PET-MAD-S 1.6 (machine-learned potential) predicts that Si9C8N [Cm] (close pair) has an interaction energy of the pair (negative for attraction) of 0.816 eV.

DFT-HSE06 gives AgAuIn2N2I2 [C2] (remark: doubtful: it includes the strain energy of another functional's geometry) an energy of mixing from AgInNI and AuInNI in the I212121 structure of -7.756 meV/atom.

DFT-r2SCAN predicts that substitutional silicon on the gallium site (Si_Ga) in calcite-type gallium borate (1 in 8) has a lattice constant a of 4.567 Å, a lattice constant c of 14.30 Å, a mean distance from the doped site to its 6 nearest neighbours of 1.826 Å and a change in volume per atom of 0.495 %.

DFT-PBEsol predicts that substitutional aluminum on the zinc site (Al_Zn) in MgZn [P63/mmc] (16.7% Al) has a density of states within about 0.4 eV of the Fermi level of 0.353 states/eV per atom.

DFT (LDA) gives a sheet of 3R-WS2 [R3m] (2 layers) a cleavage energy of 0.20 J/m2.

RPBE gives the (110) face of zinc-blende mercury selenide [F-43m] (8.9 Å film) an electron affinity of 4.54 eV.

DFT-PBEsol predicts that substitutional nickel on the lithium site (Ni_Li) in KLiTe [P4/nmm] (under +1.5% of biaxial strain in the (001) plane, 1 in 8) has a net spin moment of the cell of 0.999 μB and a largest spin moment on one atom of 0.746 μB.

DFT-PBEsol predicts that NbMo2 [P-3m1] has a calculated band gap of 0.00 eV.

PET-OMat-S (machine-learned potential) gives the (10-10) face of NiAs-type magnesium telluride [P63/mmc] (18.3 Å film) a surface energy of 0.39 J/m2.

DFT-PBEsol gives the (11-20) face of 2H delafossite silver aluminate (4.3 Å film) a surface energy of 1.46 J/m2.

optB88-vdW predicts that a slab cut parallel to the (110) plane of scandium monosulfide (about 11 Å thick, with Lu for the outermost Sc) has a calculated band gap of 0.00 eV.

DFT-PBE gives a neutral carbon-site vacancy (V_C) (next to 1 Nb, 2 Ta and 3 Ti) in Ti2NbTa2C5 [C2/m] (30-atom cell) a density of states within about 0.4 eV of the Fermi level of 0.315 states/eV per atom.

DFT-HSE06 predicts that titanium dioxide(B) has a calculated smallest direct gap of 4.420 eV. Experimentally, TiO2 (anatase, I41/amd) has a smallest direct gap of 3.5 eV.

DFT-PBE gives the (100) face of GePb2 [I-4m2] (4.7 Å film) a mean distance to the nearest neighbour of 2.972 Å, a distance between the film's outermost nuclei of 3.144 Å and a shortest distance between two atoms of 2.919 Å.

DFT-PBEsol gives a neutral native lithium interstitial (Li_i) in LiRh [P-6m2] (36-atom cell) a density of states within about 0.4 eV of the Fermi level of 0.634 states/eV per atom.

DFT-r2SCAN predicts that WTiMo2Te8 [Cm] has a density of states within about 0.4 eV of the Fermi level of 0.343 states/eV per atom.

PBEsol+D3 predicts that a neutral phosphorus-site vacancy (V_P) (site 6 of 6) in InGa3Al2P6 [P1] (24-atom cell, from the pure elements) (remark: doubtful: it includes the strain energy of another functional's geometry) has a defect formation energy of 3.59 eV.

DFT-PBEsol predicts that the (100) face of Mg3Zn2O5 [C2/m] (13.0 Å film) has a calculated smallest direct gap of 0.209 eV.

DFT-PBEsol gives MoWIr2O8 [P-1] a mean distance from Mo to its 6 nearest neighbours of 1.986 Å.

PBEsol+D3(BJ) predicts that the (11-20) face of InGaP2 [P3m1] (6.0 Å film) has a calculated band gap of 1.07 eV. Experimentally, InGaP2 (phase not stated) has a band gap of 1.83 eV (p-type).

DFT (LDA) predicts that In2Al5 [C2/m] has a lattice constant a of 8.942 Å, a lattice constant b of 2.964 Å, a lattice constant c of 9.971 Å, a density of 4.600 g/cm³, a mean distance to the nearest neighbour of 2.778 Å and a β of the conventional cell of 95.15 °.

DFT-PBE predicts that the (110) face of CoTi [Pm-3m] (12.5 Å film) (remark: doubtful: it includes the strain energy of another functional's geometry) has a surface energy of 1.66 J/m2.

DFT-PBE predicts that the (100) surface of TiCuAl4 [P4/nmm] (8.0 Å film) has a calculated band gap of 0.00 eV.

HSE03 predicts that a neutral native oxygen interstitial (O_i) in lanthanum dititanate [Cmc21] (44-atom cell) has a calculated widest gap near the Fermi level of 4.266 eV and a calculated gap between filled and empty levels of 4.266 eV. In the lab, undoped La2Ti2O7 (monoclinic perovskite, P21) shows a band gap of 3.8 eV.